Simulation summary

CuLaPBr (R-3m, no. 166)
functional: r2SCAN+rVV10
electron mass (in the ab plane): 0.75 m_e
electron mass (along c): 1.1 m_e

LaBaON (Pmc21, no. 26)
functional: r2SCAN
electron mass (along a): 0.47 m_e
electron mass (along b): 0.51 m_e
electron mass (along c): 0.53 m_e

NpNaCsTe3 (P21/m, no. 11)
functional: r2SCAN+rVV10
electron mass (at 21° from [101]): 30 m_e

C3H7N9O (P21/c, no. 14)
functional: r2SCAN+rVV10
electron mass (at 3° from the normal to the bc plane): 4.1 m_e
electron mass (at 3° from c): 23 m_e